Simulation summary

Q: What does DFT-r2SCAN give for He (Im-3m) (P = 2 GPa)?
A: The conduction-band effective mass is 1.00 m_e.

Task: estimate the DFT-PBEsol result for Mg<sub>3</sub>CdZn<sub>3</sub>O<sub>7</sub> (R3m).
Answer: conduction-band effective mass 0.21 m_e

Q: What does DFT-PBEsol give for AgAlTiSe4 (I-4)?
A: The conduction-band effective mass is 0.90 m_e.

Task: estimate the DFT-PBEsol result for orthorhombic KNbO<sub>3</sub> (under +3% shear between [001] and [100]) (remark: doubtful: the cells may differ in a second way, such as a distortion that only some of them made, so their differences needn't come from the stated change).
Answer: conduction-band effective mass 0.52 m_e